DFT results

| Crystal | Space group | Case | lab value | Method | Remark | Surface formation energy [J/m2] |
|---|---|---|---|---|---|---|
| tetragonal BaFe2As2 | I4/mmm | (101) surface, 11.4 Å film | - | PW91 | doubtful: it includes the strain energy of another functional's geometry | 1.2 |
| ZnSiP2(11-20) | R3m, #160 | 3.8-Å-thick slab | - | PBE | doubtful: it includes the strain energy of another functional's geometry | 0.4 |
| orthorhombic PtGe(001) | - | 9.1-Å-thick slab | - | LDA | - | 1.5 |
| AlGa2Sb3(100) | Imm2, #44 | 4.4-Å-thick slab | - | PBE | - | 0.4 |
| Cd2SnO4 | Pbam | (010) surface, 14.9 Å film | - | LDA | doubtful: it includes the strain energy of another functional's geometry | 1.3 |
| AuNi(001) | C2/m, #12 | 8.6-Å-thick slab | - | CHGNet 0.3.0 (machine-learned potential) | - | 0.8 |
| BaSeS3(001) | P21/m, #11 | 13.6-Å-thick slab | - | r2SCAN+D3(BJ) | doubtful: it includes the strain energy of another functional's geometry | 0.3 |
| RbCs3Br2I2(10-10) | R-3m, #166 | 6.0-Å-thick slab | - | PBEsol | - | 0.2 |
| TiNiSi2 | Pmn21 | (100) surface, 9.5 Å film | - | PBEsol | - | 1.6 |
| B27 FeB(001) | - | 8.0-Å-thick slab | - | LDA | doubtful: it includes the strain energy of another functional's geometry | 3.5 |
| Ga2Ge2O7(001) | C2/c, #15 | 4.6-Å-thick slab | - | SCAN | doubtful: it includes the strain energy of another functional's geometry | 1.2 |
| GaP(110) | - | 15.6-Å-thick slab | surface energy 1.9 J/m² (zinc-blende, (110) face) | PBE+D3(BJ) | - | 1.0 |
| Ba2OS(11-20) | P3m1, #156 | 9.2-Å-thick slab | - | revTPSS | doubtful: it includes the strain energy of another functional's geometry | 0.2 |
| Cu(110) | - | 5.1-Å-thick slab | Cu (Fm-3m): mean surface energy 1.7 J/m² (solid-vapor) | PBEsol+D3(BJ) | doubtful: it includes the strain energy of another functional's geometry | 2.8 |
| Si3C2Ge | Imm2 | (100) surface, 4.9 Å film | - | PBE | - | 1.6 |
| rock-salt ScN(001) | Fm-3m, #225 | 11.2-Å-thick slab | - | PBE | doubtful: it includes the strain energy of another functional's geometry | 1.2 |